Simulation summary

## Pt host with Cu solute at T = 500 K
r2SCAN results
intergranular segregation free energy: 0.078 eV
grain boundary segregation energy for the lowest-energy site: -0.037 eV
misfit volume ΔV: -3.27 Å3

## O in Cu at 850 K
r2SCAN results
intergranular segregation free energy: -0.765 eV
grain boundary segregation energy for the lowest-energy site: -1.21 eV
misfit volume ΔV: 11.5 Å3

## Ag host with Al solute at T = 450 K
r2SCAN results
intergranular segregation free energy: -0.137 eV
grain boundary segregation energy for the lowest-energy site: -0.236 eV
misfit volume ΔV: -2.46 Å3

## Hf in Ni at 400 K
r2SCAN results
intergranular segregation free energy: -0.982 eV
grain boundary segregation energy for the lowest-energy site: -1.10 eV
misfit volume ΔV: 9.13 Å3

## H in Ag at 650 K
r2SCAN results
intergranular segregation free energy: 0.078 eV
grain boundary segregation energy for the lowest-energy site: -0.237 eV
misfit volume ΔV: 3.13 Å3

## Cu host with V solute at T = 600 K
r2SCAN results
intergranular segregation free energy: -0.330 eV
grain boundary segregation energy for the lowest-energy site: -0.405 eV
misfit volume ΔV: 3.91 Å3

## Al in Pt at 550 K
r2SCAN results
intergranular segregation free energy: -0.030 eV
grain boundary segregation energy for the lowest-energy site: -0.358 eV
misfit volume ΔV: -2.00 Å3

## Sb in Cu at 850 K
r2SCAN results
intergranular segregation free energy: -0.685 eV
grain boundary segregation energy for the lowest-energy site: -1.09 eV
misfit volume ΔV: 11.6 Å3

## Cu host with Cl solute at T = 400 K
r2SCAN results
intergranular segregation free energy: -1.13 eV
grain boundary segregation energy for the lowest-energy site: -1.34 eV
misfit volume ΔV: 8.57 Å3

## Cr in Cu at 500 K
r2SCAN results
intergranular segregation free energy: -0.312 eV
grain boundary segregation energy for the lowest-energy site: -0.399 eV
misfit volume ΔV: 3.88 Å3

## Te in Ag at 750 K
r2SCAN results
intergranular segregation free energy: -0.317 eV
grain boundary segregation energy for the lowest-energy site: -0.598 eV
misfit volume ΔV: 11.7 Å3

## Cu host with H solute at T = 900 K
r2SCAN results
intergranular segregation free energy: -0.199 eV
grain boundary segregation energy for the lowest-energy site: -0.298 eV
misfit volume ΔV: 2.89 Å3

## S in Al at 800 K
r2SCAN results
intergranular segregation free energy: -1.04 eV
grain boundary segregation energy for the lowest-energy site: -1.35 eV
misfit volume ΔV: 6.94 Å3

## Ge in Al at 400 K
r2SCAN results
intergranular segregation free energy: -0.369 eV
grain boundary segregation energy for the lowest-energy site: -0.427 eV
misfit volume ΔV: 1.99 Å3

## Cu host with Mn solute at T = 400 K
r2SCAN results
intergranular segregation free energy: -0.238 eV
grain boundary segregation energy for the lowest-energy site: -0.346 eV
misfit volume ΔV: 3.48 Å3

## Nb in Ni at 900 K
r2SCAN results
intergranular segregation free energy: -0.601 eV
grain boundary segregation energy for the lowest-energy site: -0.719 eV
misfit volume ΔV: 6.88 Å3

## Cu host with Ba solute at T = 600 K
r2SCAN results
intergranular segregation free energy: -2.27 eV
grain boundary segregation energy for the lowest-energy site: -2.83 eV
misfit volume ΔV: 25.4 Å3

## Bi in Al at 600 K
r2SCAN results
intergranular segregation free energy: -1.07 eV
grain boundary segregation energy for the lowest-energy site: -1.46 eV
misfit volume ΔV: 19.3 Å3

## Al host with Cu solute at T = 550 K
r2SCAN results
intergranular segregation free energy: -0.311 eV
grain boundary segregation energy for the lowest-energy site: -0.585 eV
misfit volume ΔV: -5.44 Å3

## Zr in Ni at 600 K
r2SCAN results
intergranular segregation free energy: -1.10 eV
grain boundary segregation energy for the lowest-energy site: -1.24 eV
misfit volume ΔV: 9.91 Å3

## Al host with F solute at T = 600 K
r2SCAN results
intergranular segregation free energy: -0.747 eV
grain boundary segregation energy for the lowest-energy site: -0.688 eV
misfit volume ΔV: 4.63 Å3

## Cu host with C solute at T = 700 K
r2SCAN results
intergranular segregation free energy: -0.730 eV
grain boundary segregation energy for the lowest-energy site: -0.960 eV
misfit volume ΔV: 9.58 Å3

## Cu host with Au solute at T = 750 K
r2SCAN results
intergranular segregation free energy: -0.305 eV
grain boundary segregation energy for the lowest-energy site: -0.631 eV
misfit volume ΔV: 7.04 Å3

## Al host with Sr solute at T = 600 K
r2SCAN results
intergranular segregation free energy: -1.68 eV
grain boundary segregation energy for the lowest-energy site: -2.55 eV
misfit volume ΔV: 25.8 Å3